At the ωB97X-D3(BJ) level, the reactant complex (RC) for the ligand-exchange reaction Sn(C2H5)2(CH3)2 + Zn(C2H5)2 → Sn(C2H5)3(CH3) + Zn(C2H5)(CH3) in the gas phase (multiplicity: singlet) shows a Sn–C distance (bond broken in the reaction) of 2.14 Å, a tin-carbon bond order from Mayer analysis for the bond that the reaction breaks of 1.02, a Zn–C distance (bond broken in the reaction) of 1.96 Å, a zinc-carbon bond order from Mayer analysis for the bond that the reaction breaks of 0.98, a d(Sn–C) for the bond formed by the reaction of 3.87 Å and a Mayer bond order (MBO) of the Sn–C bond created during the reaction of 0.00.